Computed values

Compound; Space group; System; Functional; Remark; Result
amorphous In-Ga-Zn oxide (In:Ga:Zn = 1:4:1); -; "O atom (bonded to 1 In and 2 Ga; 3.74 Å from the defect) at an O vacancy (charge +2; the missing O was bonded to 3 Ga; nearest metals Ga at 2.4 Å, Ga at 2.7 Å, Ga at 2.9 Å, Ga at 3.3 Å and Ga at 3.5 Å)"; r2SCAN; "such values missed their lab check; a learned potential made the glass"; "¹⁷O quadrupole coupling constant (C_Q) 4.76 MHz; EFG asymmetry parameter η 0.58"
cubic CaF2; -; titanium diffusing interstitially, path: the lowest for long-range travel, charge +2; HSE06; not checked against measurements; "migration barrier 3.30 eV; migration volume ΔVm = ∂Em/∂P 14.3 Å3"
MoP; P-6m2, #187; platinum diffusing by the vacancy mechanism, on Mo's site, paired with a vacancy of Mo; r2SCAN; "this method missed its lab check; a structure wasn't relaxed in its final electronic state; a saddle isn't fully relaxed; an upper bound"; Ea for diffusion at constant cv 3.44 eV
gas-phase reaction TiCpI3 → TiCpI2 + I; -; -; a collision-limit estimate on r2SCAN-D4//PBE0-D3(BJ); not checked against measurements; "log10 of an upper bound on the high-pressure rate constant in s⁻¹ at 200 °C -8.2; log10 of an upper bound on the high-pressure rate constant in s⁻¹ at 300 °C -3.8; log10 of an upper bound on the high-pressure rate constant in s⁻¹ at 400 °C -0.7"
reaction Co(tmeda)(C2H5)Cl* → Co(tmeda)(C2H4)Cl* + H* on Co(0001); -; tmeda: tetramethylethylenediamine; harmonic transition-state theory on rev-vdW-DF2; "this method missed its lab check on barriers; the barrier may be far too high, as the path may not begin at the reactant's lowest pose; further bonds break past the saddle"; "log10 k_fwd (s⁻¹) at 200 °C -3.0; log10 k_fwd (s⁻¹) at 300 °C -0.4; log10 k_fwd (s⁻¹) at 400 °C 1.4"
Al3InP4; P-43m, #215; manganese-for-aluminum substitution, an ordered alloy; r2SCAN with HSE06 band edges; "such peaks were too low in GaN; this method missed its lab check on levels"; photoluminescence peak energy for radiative recombination of a conduction-band electron with the defect in charge state 0 1.31 eV
the gas-phase dissociative ionization e⁻ + V(NCO)4 → V(NCO)3 + NCO⁺ + 2 e⁻; -; -; r2SCAN-D4//ωB97X-D3(BJ); "not checked against measurements; a structure keeps a stray imaginary mode"; thermodynamic threshold energy at 0 K 15.37 eV
rhombohedral Bi2Se3; R-3m; interstitial As; DD-RSH-CAM; "a lower state may be missing; a further charge may be stable; a charge may not be stable; this method missed its lab check"; "upper limit of the stable charge-state range 3 e; q_min (lowest stable charge state) -1 e"
otherwise clean Si(001)-2×1; -; "reaction SiH2Cl* → SiH2* + Cl* (decomposition of an adsorbed fragment; the group's Cl moves to a surface Si atom that is three or more bonds from its site, and its Si atom bonds to a surface Si atom that is two bonds from its site) at the two atoms of one dimer (Si-SiH2Cl and Si-Cl), 2.36 nm² cell"; transition-state theory on r2SCAN+rVV10; "this method missed its lab check on barriers; a state with two lone dangling bonds may have a lower, spin-polarized form; the reference surface relaxed to a lower form"; log10[k(400 °C)/s⁻¹] 7.6
beta-Ga2O3; -; silicon-for-gallium substitution next to an iron-for-gallium substitution, charge +1, spin 5/2, on the Ga site with 4 O at a mean 1.84 Å and the Ga site with 6 O at a mean 2.00 Å, about Cs symmetry, nucleus: O with 1 Si at 1.65 Å and 1 Fe at 2.10 Å, 2.1 Å from the atom with the most spin; HSE06; -; "¹⁷O isotropic hyperfine coupling constant -9.75 MHz; A_dip(¹⁷O) (A∥ = A_iso + 2A_dip) -2.43 MHz; ¹⁷O quadrupole coupling constant -3.51 MHz; EFG asymmetry parameter η 0.09; N↑ − N↓ in the atom's Voronoi cell 0.066 electrons; spin-up minus spin-down s occupation in the atom's PAW sphere 0.006 electrons"
In-doped wurtzite GaN with In on 8.33% of cation sites; -; (0001) film at +2% biaxial strain, one quasi-random Ga44In4N48 cell, lowest unconstrained path found for polarization reversal in 48 formula units; LDA; not checked against measurements; ΔEsw (switching barrier) 107.0 meV per formula unit
RuO2; P4_2/mnm, #136; rutile-type structure, in shear on (110) along [001], other stresses relaxed; r2SCAN; run without spin, though a magnetic state lies lower at the highest stress; "interatomic distance of the most elongated Ru-O neighbor pair at 0% applied shear strain 1.934 Å; interatomic distance of the most elongated Ru-O neighbor pair at 1.4% applied shear strain 1.935 Å; interatomic distance of the most elongated Ru-O neighbor pair at 3.5% applied shear strain 1.936 Å; interatomic distance of the most elongated Ru-O neighbor pair at 7% applied shear strain 1.942 Å; interatomic distance of the most elongated Ru-O neighbor pair at 10.5% applied shear strain 1.953 Å; interatomic distance of the most elongated Ru-O neighbor pair at 14% applied shear strain 1.968 Å"
gas-phase reaction MoO2(acac)2 + C6H5OH → MoO(OC6H5)(acac)2(OH); -; "second reactant: a molecular model of a phenolic hydroxyl; surface modeled: an oxidised carbon mask, or a resist; acac: acetylacetonate"; PW6B95-D3(BJ)//ωB97X-D3(BJ) (ωB97X-V for some structures); not checked against measurements; molar reaction enthalpy ΔrH at T = 298 K 19.4 kJ mol⁻¹
monoclinic P21/c ZrO2 with 12.5% cation-site Gd doping and 3.12% of O sites vacant for charge compensation; -; clamped to the polar phase's (111) plane at +2% biaxial strain, in its own lowest orientation, one quasi-random Zr28Gd4O62 cell; r2SCAN; "not checked against measurements; the polar phase is strongly distorted; a more distorted form of the stress-free polar phase is lower"; ΔE vs. polar Pca21 film -9.8 meV per formula unit
In/La co-doped zinc-blende AlN (4.17% In and 4.17% La, as fractions of cation sites); -; stress-free, one quasi-random Al44In2La2N48 cell; r2SCAN+rVV10; -; "effective CN of N 3.8; average bond length of N 1.906 Å"
AlN; -; hafnium-for-aluminum substitution next to a hafnium-for-aluminum substitution, in its lowest form at each charge; HSE06; "the spin is unsure; it may have changed its form; not checked against measurements"; CTL (+1/0) referenced to the valence band edge, -2% in-plane biaxial strain on (001) 4.708 eV
S-for-anion substituted Pca21 ZrO2, 3.12% of the anion sites; -; stress-free, Zr32O62S2 cell, uniform polarization reversal through the tetragonal structure; r2SCAN+rVV10; the tetragonal structure is distorted; "average anion displacement relative to the cations 0.662 Å; effective charge per anion over the polarization reversal path -1.96 e"
gaseous Ni(NH2); -; name: amidonickel; binary-encounter-Bethe (BEB) theory on Hartree-Fock orbitals with an ωB97M-V threshold; "not checked against measurements; Hartree-Fock's electronic state differs from DFT's, so it's rougher"; "total EI cross section (8 eV) 0.0945 Å²; total EI cross section (10 eV) 0.533 Å²; total EI cross section (12 eV) 1.13 Å²; total EI cross section (15 eV) 1.94 Å²"
adsorbate-free 4H-SiC(11-20) surface; -; Si atom (bonded to 3 C and Cl) of intact adsorbed SiMe3Cl, coverage 0.93 per nm²; r2SCAN ΔSCF on r2SCAN+rVV10 geometries; "not checked against measurements; at best metastable, as a reacted form is lower; less sure, as electrons probably drifted into a level that the hole pulls down"; "ΔEB(Si 2p3/2) relative to Si bound to one Cl and 3 C in gaseous (CH3)3SiCl 0.24 eV; core-hole screening contribution to the silicon 2p3/2 shift relative to Si bonded to 3 C and Cl in gaseous Me3SiCl -1.39 eV"
N2H4 adsorbed on OH/H2O-terminated GaN(0001), 3 OH and 1 H2O per 4 top Ga atoms; -; coverage 0.95 per nm², reacted: N2H5 (with H from the surface, unbound); rev-vdW-DF2//r2SCAN+rVV10; "not checked against measurements; the slab has an unscreened polarization field; the surface is metastable, as it has a lower form; other products may be lower"; energy of reactive adsorption from the gas phase, negative for exothermic adsorption -1.00 eV
rhombohedral AlLaO3; R-3c, #167; beryllium-for-lanthanum substitution; DD-RSH-CAM; "the carriers may be the host's own; a charge may not be stable; this method missed its lab check"; upper limit of the stable charge-state range 1 e
F adatom on Ir(100); -; -; r2SCAN+rVV10; -; "distance to the closest Ir atom at the energetically most favorable site 2.10 Å; vertical distance above the outermost atom of the clean surface, at the minimum-energy site 1.59 Å; Bader charge q in the most favorable site -0.61 e; magnitude of the adatom's Hirshfeld magnetic moment (spin only) at the lowest-energy site 0.00 μ_B"
the reaction SiH4* → SiH3* + H* on Si-terminated PtSi(011) (axes b < a < c) precovered with 17.7 Pt per nm²; -; 1.58 nm² cell; rev-vdW-DF2; "this method missed its lab check on clean surfaces' barriers; the saddle has no imaginary mode on a rigid slab"; transition-state energy relative to the gas-phase reactant -0.18 eV
Co replacing Si at the Ti-terminated TiN(111)/C54 TiSi2(001) coincidence interface; -; one solute atom per 1.38 nm², matched at 7:19 surface cells, rotated by 4.2°, TiN strained by -3.1% and -3.6%, with a the shortest axis and c the longest; r2SCAN; "not checked against measurements; an idealized interface, with no sites tried inside the TiN; may depend strongly on the coverage; the host has moments that may be an artifact; the interface was relaxed in a higher electronic state; the solute relaxes over 1 Å off that site"; energy change on moving the solute from a substitutional site in bulk TiSi2 to the most stable segregation site -1.74 eV